an adatom of Y on free-standing monolayer 2H-MoS2 by HSE06 (remark: the same atoms are lower as another defect; such sites, shapes and spins missed their lab check) -> distance from the Y atom to its nearest neighbour, S (charge -1) 2.41 Å, height of the Y atom above the sheet's outer atomic plane (charge -1) 1.42 Å, Bader charge of the Y atom (charge -1) 1.67 e